First-principles data

Tl2C2O4 (thallium oxalate) (space group P21/c) was studied in r²SCAN+rVV10, where its net magnetization equals 0.00 Bohr magnetons per atom.
Within r²SCAN+rVV10, Tl2B3N3S (space group P321) is found to have a net magnetization of 0.00 Bohr magnetons per atom.
MgTeO3 (magnesium tellurite) (space group R-3) was studied in HSE06+D3, where its net magnetization equals 0.00 Bohr magnetons per atom.
Within r²SCAN, LaIrGe2 (space group Cmcm) is found to have a net magnetization of 0.00 Bohr magnetons per atom.
Within r²SCAN, La4N2S3 (space group Pnnm) is found to have a net magnetization of 0.00 Bohr magnetons per atom.
MgPd2Sn (space group P63/mmc) was studied in r²SCAN, where its net magnetization equals 0.00 Bohr magnetons per atom.
SbPO4 (antimony(III) phosphate) (space group C2/c) was studied in r²SCAN, where its net magnetization equals 0.00 Bohr magnetons per atom.
Within r²SCAN+rVV10, HfBr2F2 (space group P4/mmm) is found to have a net magnetization of 0.00 Bohr magnetons per atom.
Within r²SCAN+D4, HfNCl (hafnium chloronitride) (space group P4/nmm) is found to have a net magnetization of 0.00 Bohr magnetons per atom.
TiRu2Ge2 (space group P4/mmm) was studied in r²SCAN, where its net magnetization equals 0.00 Bohr magnetons per atom.
Within r²SCAN, ThNiAl (space group P-62m) is found to have a net magnetization of 0.00 Bohr magnetons per atom.
Within HSE06+D3, CdAl2Te4 (space group P-42m) is found to have a net magnetization of 0.00 Bohr magnetons per atom.